Computed values

(010) CoTi2S4 surface in No. 12, thickness t = 5.0 Å by DFT-r2SCAN => net spin moment 0.38 μ_B/atom
BaMo2F8 in No. 71 by r2SCAN+D3(BJ) (remark: not the ground state) => net spin moment 0.55 μ_B/atom
Mn2Ni3Cu in P4/mmm by N12 => net spin moment 1.45 μ_B/atom
VWRu, film, in (100) orientation,, roughly 8 Å in thickness, outermost Ru sites occupied by Fe by DFT (LDA) => net spin moment 0.30 μ_B/atom
(11-20) CoCuSn2 surface in No. 187, thickness t = 8.0 Å by DFT-r2SCAN => net spin moment 0.37 μ_B/atom
(010) Pd3NiZn2 surface in No. 65, thickness t = 19.0 Å by DFT-r2SCAN => net spin moment 0.15 μ_B/atom
ZrVS2Se2 in No. 10, isolated sheet, 1-layer slab by r2SCAN+D3(BJ)+SOC => net spin moment 0.18 μ_B/atom
CoPdNi3 in Cm, (010) surface, 3.8 Å film by DFT-r2SCAN => net spin moment 1.00 μ_B/atom